Calculations on zinc-blende CdS (space group F-43m) with GLLB-SC yield a hole mass (harmonic mean over directions) of 0.380 m_e. As measured, CdS (phase not stated) has a hole mass of 0.8 m_e (weighted average).
Calculations on Al2InP2As (space group P3m1) with DFT (r2SCAN) yield a hole mass (harmonic mean over directions) of 0.292 m_e.
With DFT (LDA), we obtain for Ta2ScYO8 (space group P2) a hole mass (harmonic mean over directions) of 1.820 m_e, a shear modulus (Hill average) of 46.90 GPa, a Young's modulus (Hill average) of 119.0 GPa, a highest zone-centre vibration of the computed cell of 823.5 cm⁻¹, an energy of mixing from YTaO4 and ScTaO4 in the P2/c structure of 25.75 meV/atom and a Poisson's ratio (Hill average) of 0.269.
Calculations on AlInN2 (space group R3m) (-3% biaxial strain in the (0001) plane) with revPBE+D3(BJ) yield a hole mass (harmonic mean over directions) of 0.391 m_e.
Calculations on ZnCaSe2 (space group P3m1) with DFT (PBEsol) yield a hole mass (harmonic mean over directions) of 0.638 m_e, an elastic constant C11 of 55.03 GPa, an elastic constant C12 of 32.35 GPa, an elastic constant C13 of 34.71 GPa and an elastic constant C33 of 82.92 GPa.
With DFT (PBE), we obtain for Ga3P2Sb (space group I-4m2) a hole mass (harmonic mean over directions) of 0.083 m_e.
Calculations on boron nitride (BN) (space group F-43m) (-1% biaxial strain in the (110) plane) with WC yield a hole mass (harmonic mean over directions) of 0.524 m_e, an energy relative to the unstrained cell of 4.039 meV/atom and a mean in-plane stress, positive in tension of -10.69 GPa.
With DFT (PBE), we obtain for akimotoite (magnesium metasilicate) (at 3 GPa) (remark: doubtful) a hole mass (harmonic mean over directions) of 2.536 m_e.
Calculations on GaAlN2 (space group R3m) (at 3 GPa) with DFT (PBEsol) yield a hole mass (harmonic mean over directions) of 0.518 m_e.
With DFT (LDA), we obtain for ScInN2 (space group R3m) a hole mass (harmonic mean over directions) of 0.923 m_e.
With DFT (PBEsol), we obtain for potassium azide (KN3) (space group R-3m) a hole mass (harmonic mean over directions) of 2.206 m_e, a shear modulus (Hill average) of 4.70 GPa, a Young's modulus (Hill average) of 12.98 GPa, an elastic constant C11 of 22.20 GPa and an elastic constant C12 of 10.33 GPa.
With DFT (PBEsol), we obtain for AlGaP2 (space group P-4m2) (+2% biaxial strain in the (001) plane, other dimensions held) a hole mass (harmonic mean over directions) of 0.280 m_e and an energy relative to the unstrained cell of 8.755 meV/atom.